Calculated properties

monoclinic ZnIn2SeS3 in P2/m / r2SCAN+rVV10 / exfoliation energy 17.6 meV/Å² / exfoliation energy 33 meV/atom / layer ionisation energy 6.52 eV / layer electron affinity 4.68 eV
reidite (zirconium silicate), Si interstitial / DD-RSH-CAM (remark: further charges may be stable) / transition level above valence band (+4/+2) 4.96 eV / transition level below conduction band (+4/+2) 2.35 eV / transition level above valence band (+2/0) 5.64 eV / transition level below conduction band (+2/0) 1.67 eV
orthorhombic intermetallic PrRuSn (100) surface in Pnma, terminated by Pr over Ru / r2SCAN meta-GGA / work function 2.63 eV
triclinic bismuth magnesium niobium oxide Bi6MgNb3O18 (100) surface in P1, terminated by O over Bi / r2SCAN meta-GGA / work function 6.12 eV